First-principles data

[DFT (LDA)] intermetallic HfTiCu3 in P4mm (remark: doubtful: it includes the strain energy of another functional's geometry): formation energy = -0.12 eV per atom
[MACE-MPA-0 (machine-learned potential)] titanium indium oxide (Ti4InO3) in P63/mmc: shear modulus (Hill average) = 57.75 GPa, Young's modulus (Hill average) = 153.6 GPa, elastic constant C11 = 191.9 GPa, elastic constant C12 = 102.3 GPa, elastic constant C13 = 128.9 GPa, elastic constant C33 = 301.5 GPa
[PET-OMAD-S (machine-learned potential)] NbVReMoB4 in Amm2, +1% biaxial strain in the (100) plane: volume = 10.1 Å³ per atom
[TM] Sc4P3S in Cmmm, +1.6% biaxial strain in the (100) plane, other dimensions held: density of states within about 0.2 eV of the Fermi level = 0.227 states/eV per atom